First-principles data

Compound & Space group & Functional & Crystallographic density D$_{x}$ [g/cc] & Energy above the lowest-energy combination of other phases [meV per atom] & E$_{coh}$ [eV/atom] \\
\hline
Na$_{5}$PS$_{4}$Br$_{2}$ & Amm2 & r2SCAN+rVV10 & 2.44 & 59 & 3.29 \\